[r²SCAN+rVV10] Na₅SbS₄Cl₂ (Amm2): electron density of states mass = 1.5 m_e, effective density of conduction states at 300 K = 4.7e+19 per cm³, distance to the next conduction band = 1.84 eV, hole mass = 2.3 m_e, hole density of states mass = 3.0 m_e, effective density of valence states at 300 K = 1.3e+20 per cm³
[r²SCAN+U] La₂NiPtO₆ (lanthanum nickel platinum oxide) (C2/m): electron density of states mass = 4.8 m_e, effective density of conduction states at 300 K = 2.7e+20 per cm³, distance to the next conduction band of its spin = 0.18 eV, hole mass = 2.0 m_e, hole density of states mass = 1.9 m_e, effective density of valence states at 300 K = 6.5e+19 per cm³
[r²SCAN+rVV10] Na₂CaCuBr₅ (sodium calcium copper bromide) (Cmc2₁): electron density of states mass = 0.31 m_e, effective density of conduction states at 300 K = 4.4e+18 per cm³, distance to the next conduction band = 0.46 eV, hole mass = 3.5 m_e, hole density of states mass = 4.9 m_e, effective density of valence states at 300 K = 2.7e+20 per cm³
[r²SCAN+U] Mg₃₀CoSnO₃₂ (magnesium cobalt tin oxide) (P4/mmm): electron density of states mass = 13 m_e, effective density of conduction states at 300 K = 1.2e+21 per cm³, distance to the next conduction band of its spin = 0.84 eV, hole mass = 4.4 m_e, hole density of states mass = 6.2 m_e, effective density of valence states at 300 K = 3.8e+20 per cm³
[r2SCAN] Na₂CdHfO₄ (sodium cadmium hafnium oxide) (P2/m): electron density of states mass = 0.39 m_e, effective density of conduction states at 300 K = 6.1e+18 per cm³, distance to the next conduction band = 1.02 eV, hole mass = 1.4 m_e, hole density of states mass = 2.9 m_e, effective density of valence states at 300 K = 1.3e+20 per cm³
[r2SCAN] K₂S₂O₅ (P2₁/m): electron density of states mass = 2.5 m_e, effective density of conduction states at 300 K = 1e+20 per cm³, distance to the next conduction band = 0.13 eV, hole mass = 10 m_e, hole density of states mass = 8.0 m_e, effective density of valence states at 300 K = 5.7e+20 per cm³
[r2SCAN] Ca2TeO5 (C2/c): electron density of states mass = 0.57 m_e, effective density of conduction states at 300 K = 1.1e+19 per cm³, distance to the next conduction band = 1.45 eV, hole mass = 1.8 m_e, hole density of states mass = 2.4 m_e, effective density of valence states at 300 K = 9.6e+19 per cm³
[r2SCAN] InAlF6 (P-31c): electron density of states mass = 0.60 m_e, effective density of conduction states at 300 K = 1.2e+19 per cm³, distance to the next conduction band = 1.25 eV, hole mass = 11 m_e, hole density of states mass = 12 m_e, effective density of valence states at 300 K = 9.9e+20 per cm³
[r²SCAN+U+rVV10] TlZnCrCl6 (P312): electron density of states mass = 7.5 m_e, effective density of conduction states at 300 K = 5.2e+20 per cm³, distance to the next conduction band of its spin = 0.01 eV, hole mass = 1.4 m_e, hole density of states mass = 2.2 m_e, effective density of valence states at 300 K = 8e+19 per cm³
[r²SCAN+U] NaMgCrF6 (P-31c): electron density of states mass = 26 m_e, effective density of conduction states at 300 K = 3.3e+21 per cm³, distance to the next conduction band of its spin = 0.00 eV, distance to the conduction bottom of the other spin = 0.81 eV, hole mass = 35 m_e, hole density of states mass = 26 m_e
[r²SCAN+U] La4V5Si4O22 (P-1): electron density of states mass = 2.6 m_e, effective density of conduction states at 300 K = 1e+20 per cm³, distance to the next conduction band of its spin = 0.21 eV, distance to the conduction bottom of the other spin = 0.67 eV, hole mass = 2.4 m_e, hole density of states mass = 4.0 m_e
[r2SCAN] PuCl₃ (plutonium chloride) (P6₃/m): electron density of states mass = 17 m_e, effective density of conduction states at 300 K = 1.7e+21 per cm³, distance to the next conduction band of its spin = 0.00 eV, distance to the conduction bottom of the other spin = 1.66 eV, hole mass = 26 m_e, hole density of states mass = 12 m_e
[r2SCAN] PbUZrO6 (P-31c): electron density of states mass = 20 m_e, effective density of conduction states at 300 K = 2.2e+21 per cm³, distance to the next conduction band = 0.00 eV, hole mass = 1.3 m_e, hole density of states mass = 1.5 m_e, effective density of valence states at 300 K = 4.4e+19 per cm³
[r2SCAN] MgCr2HfS6 (R3): electron density of states mass = 1.9 m_e, effective density of conduction states at 300 K = 6.6e+19 per cm³, distance to the next conduction band of its spin = 0.35 eV, distance to the conduction bottom of the other spin = 0.70 eV, hole mass = 2.7 m_e, hole density of states mass = 1.7 m_e
[r2SCAN] TlPdIO₆ (P312): electron density of states mass = 2.2 m_e, effective density of conduction states at 300 K = 8.4e+19 per cm³, distance to the next conduction band = 0.58 eV, hole mass = 0.76 m_e, hole density of states mass = 0.86 m_e, effective density of valence states at 300 K = 2e+19 per cm³
[r²SCAN+rVV10] Cs₂CdBr₃Cl (Immm): electron density of states mass = 0.48 m_e, effective density of conduction states at 300 K = 8.3e+18 per cm³, distance to the next conduction band = 2.29 eV, hole mass = 2.4 m_e, hole density of states mass = 6.5 m_e, effective density of valence states at 300 K = 4.1e+20 per cm³
[r²SCAN+rVV10] Cs2NbCl5F (I4mm): electron density of states mass = 5.0 m_e, effective density of conduction states at 300 K = 2.8e+20 per cm³, distance to the next conduction band of its spin = 0.01 eV, hole mass = 35 m_e, hole density of states mass = 11 m_e, effective density of valence states at 300 K = 9.3e+20 per cm³
[r2SCAN] Ca₂NF (Fd-3m): electron density of states mass = 0.49 m_e, effective density of conduction states at 300 K = 8.7e+18 per cm³, distance to the next conduction band = 0.44 eV, hole mass = 6.4 m_e, hole density of states mass = 24 m_e, effective density of valence states at 300 K = 3e+21 per cm³
[r²SCAN+U] Sr2FeWO6 (P21/c): electron density of states mass = 6.0 m_e, effective density of conduction states at 300 K = 3.7e+20 per cm³, distance to the next conduction band of its spin = 0.00 eV, hole mass = 5.9 m_e, hole density of states mass = 13 m_e, effective density of valence states at 300 K = 1.2e+21 per cm³
[r²SCAN+rVV10] NaCaAs (F-43m): electron density of states mass = 1.3 m_e, effective density of conduction states at 300 K = 3.6e+19 per cm³, distance to the next conduction band = 1.80 eV, hole mass = 3.4 m_e, hole density of states mass = 23 m_e, effective density of valence states at 300 K = 2.7e+21 per cm³
[r²SCAN+rVV10] Li₃VSe₂S₂ (Cmm2): electron density of states mass = 3.4 m_e, effective density of conduction states at 300 K = 1.6e+20 per cm³, distance to the next conduction band = 0.00 eV, hole mass = 2.0 m_e, hole density of states mass = 3.3 m_e, effective density of valence states at 300 K = 1.5e+20 per cm³
[r²SCAN+U] NdDyCr₂O₈ (neodymium dysprosium chromium oxide) (F222): electron density of states mass = 5.5 m_e, effective density of conduction states at 300 K = 3.3e+20 per cm³, distance to the next conduction band of its spin = 0.16 eV, distance to the conduction bottom of the other spin = 0.65 eV, hole mass = 7.4 m_e, hole density of states mass = 8.8 m_e
[r2SCAN] IrS₂Br (R-3m): electron density of states mass = 2.1 m_e, effective density of conduction states at 300 K = 7.4e+19 per cm³, distance to the next conduction band = 2.16 eV, hole mass = 0.86 m_e, hole density of states mass = 3.3 m_e, effective density of valence states at 300 K = 1.5e+20 per cm³
[r2SCAN] LiTaO3 (C2/m): electron density of states mass = 3.6 m_e, effective density of conduction states at 300 K = 1.7e+20 per cm³, distance to the next conduction band = 0.62 eV, hole mass = 9.0 m_e, hole density of states mass = 9.3 m_e, effective density of valence states at 300 K = 7.2e+20 per cm³